Simulation summary

Compound & Functional & Remark & Result \\
\hline
junction between Ga$_{0.3125}$Al$_{0.6875}$N and Ga$_{0.5625}$Al$_{0.4375}$N, (0001) orientation, at the in-plane lattice constant of AlN & HSE06+SOC & this method failed a lab check: barrier for holes & hole barrier from Ga0.3125Al0.6875N into Ga0.5625Al0.4375N -0.190 eV \\
junction between PbHfO3 and Pb0.5Ca0.5SnO3, (001) orientation, at the in-plane lattice constant of Pb0.5Ca0.5SnO3 & a dielectric-dependent hybrid+SOC & - & hole barrier from PbHfO3 into Pb0.5Ca0.5SnO3 0.019 eV; calculated band gap of PbHfO$_{3}$ 3.087 eV; calculated band gap of Pb0.5Ca0.5SnO3 3.340 eV \\
junction between Ge and Al$_{0.3125}$In$_{0.6875}$P, (110) orientation, at the in-plane lattice constant of Ge & HSE06+SOC & - & hole barrier from Ge into Al0.3125In0.6875P 1.064 eV; calculated band gap of Ge 0.716 eV; calculated band gap of Al0.3125In0.6875P 2.003 eV \\
Al0.75Ga0.25N/GaN on GaN(0001) & HSE06+SOC & this method failed a lab check: barrier for holes & hole barrier from Al$_{0.75}$Ga$_{0.25}$N into GaN -0.415 eV \\
junction between Al$_{0.875}$Ga$_{0.125}$As$_{0.0625}$Sb$_{0.9375}$ and Zn$_{0.5}$Mg$_{0.5}$S$_{0.25}$Te$_{0.75}$, (110) orientation, at the in-plane lattice constant of GaSb & HSE06+SOC & - & hole barrier from Al$_{0.875}$Ga$_{0.125}$As$_{0.0625}$Sb$_{0.9375}$ into Zn$_{0.5}$Mg$_{0.5}$S$_{0.25}$Te$_{0.75}$ 1.030 eV; calculated band gap of Al$_{0.875}$Ga$_{0.125}$As$_{0.0625}$Sb$_{0.9375}$ 1.441 eV; calculated band gap of Zn$_{0.5}$Mg$_{0.5}$S$_{0.25}$Te$_{0.75}$ 2.258 eV \\
junction between Ag$_{0.5}$K$_{0.5}$NbO$_{3}$ and Sr$_{0.5}$Pb$_{0.5}$Ti$_{0.25}$Ge$_{0.75}$O$_{3}$, (001) orientation, at the in-plane lattice constant of SrTiO$_{3}$ & a dielectric-dependent hybrid+SOC & - & hole barrier from Ag0.5K0.5NbO3 into Sr0.5Pb0.5Ti0.25Ge0.75O3 -0.358 eV; calculated band gap of Ag0.5K0.5NbO3 2.588 eV; calculated band gap of Sr$_{0.5}$Pb$_{0.5}$Ti$_{0.25}$Ge$_{0.75}$O$_{3}$ 3.180 eV \\
Ge/AlP0.5625Sb0.4375 on Ge(110) & HSE06+SOC & - & hole barrier from Ge into AlP$_{0.5625}$Sb$_{0.4375}$ 0.740 eV; calculated band gap of Ge 0.716 eV; calculated band gap of AlP$_{0.5625}$Sb$_{0.4375}$ 1.159 eV \\
Ba0.5Sr0.5ZrO3/YLuO3 on YLuO3(001) & a dielectric-dependent hybrid+SOC & - & hole barrier from Ba$_{0.5}$Sr$_{0.5}$ZrO$_{3}$ into YLuO$_{3}$ -0.958 eV; calculated band gap of Ba$_{0.5}$Sr$_{0.5}$ZrO$_{3}$ 5.574 eV; calculated band gap of YLuO$_{3}$ 6.357 eV \\